First-principles data

When Nb replacing Ti (Nb_{Ti}) in L12 titanium trialuminide (space group Pm-3m, cubic) (on 1 of 8 sublattice sites) is calculated with MACE-MPA-0 (machine-learned potential), the energy of substitution is 0.4 eV. When Zn replacing Au (Zn_{Au}) (site 1 of 3) in Au1 Sb1 Sn1 (space group R3, rhombohedral) (on 1 of 12 sublattice sites) is calculated with hybrid DFT (HSE06), the energy of substitution is 0.2 eV. When Sn replacing Ti (Sn_{Ti}) in Ag3 S8 Ti3 (space group R-3m, rhombohedral) (on 1 of 6 sublattice sites) is calculated with DFT (r2SCAN), the energy of substitution is 3.1 eV. We ran DFT (r2SCAN) on Pb replacing Ti (Pb_{Ti}) in L12 TiRh3 (on 1 of 8 sublattice sites) and found that its energy of substitution is 2.9 eV. We ran DFT (LDA) on Au replacing Se (Au_{Se}) in β-indium monoselenide (on 1 of 16 sublattice sites) (remark: doubtful: it includes the strain energy of another functional's geometry) and found that its energy of substitution is 2.1 eV. We ran DFT (LDA) on Cl replacing S (Cl_{S}) (site 2 of 2) in Ca2 S6 Y3 (space group C2/m, monoclinic) (on 1 of 18 sublattice sites) (remark: doubtful: it includes the strain energy of another functional's geometry) and found that its energy of substitution is 0.4 eV. We ran MACE-MPA-0 (machine-learned potential) on Ba replacing Na (Ba_{Na}) in NaC (sodium carbide) (space group Immm, orthorhombic) (on 1 of 16 sublattice sites) and found that its energy of substitution is -0.6 eV. We ran hybrid DFT (HSE06) on Sn replacing Co (Sn_{Co}) (6-fold site) in Co7 Ge6 Hf4 (space group Im-3m, cubic) (on 1 of 14 sublattice sites) (remark: doubtful: it includes the strain energy of another functional's geometry) and found that its energy of substitution is 3.9 eV. When Hg replacing Zn (Hg_{Zn}) in ordered Cd0.5Zn0.5SiAs2 (space group I-4, tetragonal) (on 1 of 8 sublattice sites) is calculated with hybrid DFT (HSE06), the energy of substitution is 0.8 eV. When Pt substituting for Si in Mg2SiO4 (space group Fd-3m) (1 in 8) is calculated with DFT (r2SCAN), the energy of substitution is 11.2 eV. We ran PET-OMat-S (machine-learned potential) on Si replacing P (Si_{P}) in La1 P1 S1 (space group Pnma, orthorhombic) (on 1 of 8 sublattice sites) and found that its energy of substitution is 1.0 eV. When Si replacing Pd (Si_{Pd}) in In1 Pd1 (space group Pm-3m, cubic) (on 1 of 16 sublattice sites) is calculated with DFT-PBEsol, the energy of substitution is 2.4 eV.